LC-ωPBE-D3(BJ)/SMD//B3LYP-D4 run on the aqueous cleavage of the B-N bond of B(OH)2-NHSiH3 (a cluster model of SiBN) by water (helped by H3PO4), 3 further explicit waters, etchant at 1 mol/L, associative path (remark: this method missed its lab check) finished: Gibbs free energy of the reactant complex relative to the separated reactants at 25 °C = 22.1 kJ mol⁻¹, ΔG of TS1 for B-O bond formation at 25 °C with respect to the separate reactants = 61.3 kJ mol⁻¹, free-energy difference at 25 °C (first intermediate, an adduct, minus separated reactants) = 19.5 kJ mol⁻¹, free energy of intermediate 2 (an adduct) with respect to the isolated reactants at 25 °C = 9.8 kJ mol⁻¹, free energy at 25 °C of the third activated complex (cleavage of the B-N bond) with the separated reactants taken as zero = 28.5 kJ mol⁻¹, ΔG_PC relative to isolated reactants (T = 25 °C) = -22.3 kJ mol⁻¹
PBE0-D3(BJ)/SMD//B3LYP-D4 run on aqueous cleavage of the Ti-N bond of Ti(NH2)3-NHTi(NH2)3 (a cluster model of a nitrogen-rich nitride of Ti) by HO2⁻ (keeping its O-O bond), with 3 extra water molecules treated explicitly, 1 mol L⁻¹ etchant, direct pathway involving no adduct (remark: this method missed its lab check; includes the metal's uptake of water; the metal may hold too few waters; forms with a further bridge, which can be much lower, were left out) finished: Gibbs free energy of the reactant complex relative to the separated reactants at 25 °C = -263.9 kJ mol⁻¹, ΔG(separated reactants → TS, 25 °C) for concerted Ti–O formation and Ti–N cleavage = -233.0 kJ mol⁻¹, ΔG_PC relative to isolated reactants (T = 25 °C) = -308.5 kJ mol⁻¹